Compound, Space group, Case, Theory, E_vac − EF [eV]
SrPd4Si4, I4/m, "(101) surface, 8.0 Å film", mBEEF, 4.58